{"formula": "InIrRhZr", "sg": "I-4m2, No. 119", "xc": "r²SCAN", "absorption cross section per unit volume of a small sphere in water from 400 to 700 nm [μm²/μm³]": 12, "absorption cross section per unit volume of a small sphere in water from 700 to 1350 nm [μm²/μm³]": 4.3}
{"formula": "ZnNiVO9P2", "sg": "Pnma, No. 62", "xc": "r²SCAN+U", "3p-projected electron count per P site in the occupied bands": 1.0, "band center ε_3p − E_VBM of occupied P states [eV]": -6.42, "2p-projected electron count per O site in the occupied bands": 5.0, "band center ε_2p − E_VBM of occupied O states [eV]": -4.18}